orthorhombic NiUO4 in Imma by r²SCAN+U => theoretical specific capacity for lithium insertion 73 mAh/g